Within r2SCAN+rVV10, HgTe [Pa-3] is found to have an enthalpy of formation of -0.12 eV per atom. Measurements on HgTe (cubic, F-43m) find a formation enthalpy of -32.2 kJ/mol (298 K). Within Boltzmann equation in r2SCAN+U, WSi2O6 [C2/c] is found to have a κ_C/(κ_P + κ_C) at room temperature (r2SCAN+U phonon BTE) of 6.83 % and an average phonon linewidth-to-frequency ratio at room temperature from the Boltzmann transport equation with r2SCAN+U of 1.79 %. Within r2SCAN+U, KFe2SbO6 [R-3] (temperature: 300) is found to have a four-phonon scattering fraction for heat-carrying modes at room temperature from the Boltzmann transport equation with r2SCAN+U of 10.9 % and a r2SCAN+U BTE phonon MFP at 50% thermal conductivity accumulation at room temperature of 22.4 nm. CaGa2Si2As4 [R-3m] was studied in TASK, where its calculated TASK band gap indirectness (E_dir − E_g) equals 0.37 eV. Lu7BiMo4O24 [P2] was studied in r2SCAN+U, where its magnetic moment equals 0.00 Bohr magnetons per atom. Cs3Bi7 [P212121] was studied in r2SCAN+rVV10, where its enthalpy of formation equals -0.28 eV per atom. Within DFT-r2SCAN, Ho3OsO7 [C2221] is found to have a density of 9.39 g/cm^3 and a ΔE vs. competing phases of -17 meV/atom. Within Meep, on r2SCAN with the gap of HSE06, Ni2CrWO8 [Amm2] (gap: HSE06) is found to have a mask's best-focus shift between two pitches of 10.7 nm and a dense-line contrast of the mask of 100 %. Sc3Ti4Ge2N10 [P-3m1] was studied in DFT-r2SCAN, where its r2SCAN resistivity of a square wire of width 8 nm at room temperature, including any spin-orbit correction equals 81.9 μΩ·cm, its Drude momentum relaxation time of electrons at room temperature in r2SCAN, with any spin-orbit coupling correction included equals 4.6 fs, its phonon contribution to the resistivity at 77 K from Ziman's formula with the r2SCAN functional and any spin-orbit coupling (SOC) correction equals 9.80 μΩ·cm, its ω_p (r2SCAN + SOC correction, if any) equals 3.15 eV, its temperature coefficient of the phonon-limited resistivity at room temperature equals 0.425 % per K and its ρ_max/ρ_min over directions (r2SCAN, SOC-corrected where applicable) equals 319.18. The (111) surface of NO2F [Cmc21] was studied in r2SCAN+rVV10 (remark: may be polar), where its specific surface energy equals 0.18 J/m^2. a Cs2MnWN4(010) slab [Cm] was studied in DFT-r2SCAN, where its specific surface energy equals 0.41 J/m^2. The (100) surface of Ta8MoGa2Sn [P42/mmc] was studied in DFT-r2SCAN, where its specific surface energy equals 2.35 J/m^2. The (112) surface of HoScZn [Pnma] was studied in DFT-PBEsol, where its specific surface energy equals 1.36 J/m^2. Within r2SCAN+rVV10, Zn2BeTe2Se [Cmc21] is found to have a volume of 24.1 Å^3/atom. Within r2SCAN+rVV10, CdInSeI [R3m] is found to have a density of 5.33 g/cm^3 and a cohesive energy per atom of 2.52 eV per atom. PtHg4 [Im-3m] was studied in DFT-r2SCAN, where its net transport spin polarization along the majority-spin direction equals 0.00 %, its ħω_p (minimum over directions) equals 3.33 eV, its largest plasma energy ħω_p along any direction equals 3.33 eV, its resistivity scaling figure of merit ρ_0 × λ equals 33.3 10⁻¹⁶ Ω m², its ρλ figure of merit along the optimum axis equals 33.3 10⁻¹⁶ Ω m² and its highest ρλ among the transport axes equals 33.3 10⁻¹⁶ Ω m². Ru3RhSi4 [Im-3m] was studied in DFT-r2SCAN, where its density equals 8.60 g/cm^3, its ΔE vs. competing phases equals 115 meV/atom, its cohesive energy per atom equals 5.97 eV per atom and its electronic density of states at the Fermi level N(E_F) equals 0.42 per eV per atom. Within vdW-DF-cx, Na3Se4 [C2] is found to have an enthalpy of formation of -0.65 eV per atom. CuNb2BSe2 [P3m1] (spin-orbit: if heavy) was studied in linear response in r2SCAN, where its total EPC strength equals 0.22. Within r2SCANh, LuGa(BO3)2 [R-3] is found to have a magnetic moment of 0.00 Bohr magnetons per atom. Within r2SCAN+rVV10, BaPr3Cu4 [R-3m] is found to have a density of 6.18 g/cm^3, a ΔE vs. competing phases of 32 meV/atom and an electronic density of states at the Fermi level N(E_F) of 0.58 per eV per atom. Tl2PbS2 [R-3m] (temperature: 900, bands: hse06, carriers: holes, doping: 19) was studied in strained cells' levels (r2SCAN, without spin-orbit coupling), where its DP constant for holes equals 5.2 eV. Within DFT-r2SCAN, Na2PdH4 [I4/mmm] is found to have an enthalpy of formation of -0.32 eV per atom. W2FeB2 [P4/mbm] was studied in DFT-r2SCAN, where its enthalpy of formation equals -0.38 eV per atom. K2NiO3 [Cmcm] was studied in r2SCAN+U, where its density equals 3.47 g/cm^3. Within DFT-HSE06, K2BiNbO6 [Fm-3m] is found to have a calculated bandgap of 2.12 eV. beta-stannous selenide [Cmcm] was studied in HSE06, on the structure from rev-vdW-DF2, of the electrons alone, at long wavelengths, where its HSE06-calculated refractive-index anisotropy Δn equals 1.323 and its HSE06 refractive index equals 4.550. As measured, SnSe (Pnma) has a refractive index of 3.8 (at 589 nm). Within r2SCAN+rVV10, a Cs2LiAs7(20-25) slab [R3m] (remark: perhaps lowered by a distortion) is found to have a specific surface energy of 0.20 J/m^2. Within derived from Berry phases for the Born charges (r2SCAN+U), Ca4CrRhV2O12 [P-1] is found to have a largest principal component of the Born dynamical charge on vanadium of 10.82 e. Within Boltzmann equation in r2SCAN+rVV10, aluminium antimonide (AlSb) (temperature: 100) is found to have an isotropic average of the lattice thermal conductivity tensor at 100 K (Boltzmann transport, r2SCAN meta-GGA) of 226.29 W/(m·K), a 100 K lattice thermal conductivity (LTC) in the lowest-κ direction from r2SCAN Boltzmann transport calculations of 226.29 W/(m·K), a κ_L,max/κ_L,min at 100 K (r2SCAN, BTE) of 1.00, a r2SCAN BTE mode-averaged phonon linewidth normalized by frequency at 100 K of 0.04 % and a wave-like tunneling fraction of the lattice thermal conductivity at 100 K from the Boltzmann transport equation with r2SCAN of 0.48 %. Sr4Ag2HgCd3V6O24 [C2/c] (temperature: 300, doping: 20) was studied in a constant relaxation time in r2SCAN with spin-orbit coupling, where its thermopower at room temperature for electron doping of 10²⁰ cm⁻³ within the constant scattering time approximation equals -260 μV K⁻¹ and its S (p-type, 10²⁰ cm⁻³, 300 K, constant τ) equals 334 μV K⁻¹. lithium beryllium silicate (Li2BeSiO4) [C2221] was studied in DFT-HSE06, where its calculated bandgap equals 7.69 eV.